Calculated properties

With HSE06+D3, we obtain for monoclinic ordered In0.25Al0.625Ga0.125Te0.375Se0.125S0.5 [Cm] an energy of mixing from In2Al5GaTe4S4 and In2Al5GaSe4S4 in the Cm structure of 3.920 meV/atom.